Computed values

Q: What does r2SCAN+rVV10//rev-vdW-DF2 give for a (100)-oriented surface of trimolybdenum silicide (space group Pm-3n, cubic) (outer planes as cut: Mo/Mo2Si/Mo/Mo2Si at depths of 0.0/1.2/2.4/3.7 Å) (remark: not checked against measurements)?
A: The surface energy σ (at mid-range chemical potentials) is 3.49 J m⁻².